DFT results

Fe3Co6Ni2Pd4 in P1; hybrid DFT (HSE06); largest single-site spin moment (m_max): 3.282 Bohr magnetons
Cs2F5Mn in No. 123, +1% biaxial strain in the (001) plane; DFT (PBEsol) (remark: not the ground state); largest single-site spin moment (m_max): 3.644 Bohr magnetons; MAE per atom (> 0 for easy axis): 0.131 meV atom⁻¹; magnetocrystalline anisotropy constant K (K > 0 for an easy axis): 0.979 MJ/m³; orbital moment m_orb of the most strongly magnetic element: -0.033 Bohr magnetons; E_strained − E_unstrained: 0.015 meV atom⁻¹; half-trace of the in-plane stress tensor (compression negative): 0.349 GPa
Fe3NbTe4 in No. 215; DFT (r2SCAN); largest single-site spin moment (m_max): 3.065 Bohr magnetons
CuMnGaS3 in P1, spins up-up-down-down; hybrid DFT (HSE06); largest single-site spin moment (m_max): 4.410 Bohr magnetons; energy relative to the ferromagnetically initialized state: -2.171 meV per Mn atom
Sc2FeVO6 in R3; DFT (r2SCAN); largest single-site spin moment (m_max): 3.809 Bohr magnetons
CrIr2Te4 in No. 12; hybrid DFT (HSE06); largest single-site spin moment (m_max): 3.743 Bohr magnetons
CrF6MgRb in No. 149; DFT (LDA); largest single-site spin moment (m_max): 2.355 Bohr magnetons
GdO12Ti4Y3 in No. 6; hybrid DFT (HSE06) (remark: not the ground state); largest single-site spin moment (m_max): 6.953 Bohr magnetons